{"formula": "ordered GaAs0.75Sb0.25", "sg": "Cm", "xc": "DFT-r2SCAN", "calculated E_LUMO − E_HOMO [eV]": 0.000}
{"formula": "Cu2CdSnSe3Te", "sg": "Cm", "xc": "r2SCAN+rVV10", "remark": "doubtful: the k-points may have missed a band edge, or a crossing of bands", "calculated E_LUMO − E_HOMO [eV]": 0.052}